Calculations on LaNiO3 (Pm-3m) with DFT-r2SCAN yield a mass per unit volume of 7.399 g/cc, an avg. NN distance r_NN of 2.060 Å, a cell parameter a of 3.806 Å and a minimum Ni–neighbor distance d_min of 1.903 Å. When LaNiO3 (perovskite, R-3c) is measured, the density is 7.212 g/cm³ (from unit-cell volume). With DFT-r2SCAN, we obtain for Co5AgAl6 (Cmmm) a mass per unit volume of 6.419 g/cc, an avg. NN distance r_NN of 2.447 Å, a cell parameter a of 4.085 Å, a unit-cell edge length b of 12.27 Å, a cell length c of 5.829 Å and a mean distance between the silver site and the 14 closest atoms of 2.723 Å.